At the HSE06-D3//r2SCAN+rVV10 level, TiF4 adsorbed on bare α-Al2O3(0001) (coverage 0.73 per nm², intact) (remark: not checked against measurements; partly dissociated, with a bond stretched by over 18%) shows an adsorption energy, defined as E(adsorbate/surface) − E(surface) − E(free adsorbate) of -4.37 eV.

According to r2SCAN+rVV10, acetic acid adsorbed on α-quartz SiO2(0001) with 9.7 geminal silanols per nm² (coverage 0.70 × 10¹⁴ cm⁻², molecular state) (remark: this method missed its lab check) has an adsorption energy, defined as E(adsorbate/surface) − E(surface) − E(free adsorbate) of -0.73 eV.

At the RPA+rSE@PBEsol//r2SCAN+rVV10 level, HfCl₄ over chlorinated rutile TiO₂(110) bearing Cl at 2.6 nm⁻² in terminal and 2.6 nm⁻² in bridging sites (coverage 0.87 × 10¹⁴ cm⁻², molecular state) (remark: not checked against measurements; probably bound too strongly, as single excitations are large; depends on the slab's thickness) shows an adsorption energy, defined as E(adsorbate/surface) − E(surface) − E(free adsorbate) of -1.60 eV.

At the vdW-DF2 level, SiF₄ on O-precovered Ru(0001) (quarter monolayer, hcp hollows, 2×2 periodicity) (coverage 0.99 × 10¹⁴ cm⁻², molecular state) (remark: not checked against measurements) shows an adsorption energy, defined as E(adsorbate/surface) − E(surface) − E(free adsorbate) of -0.30 eV.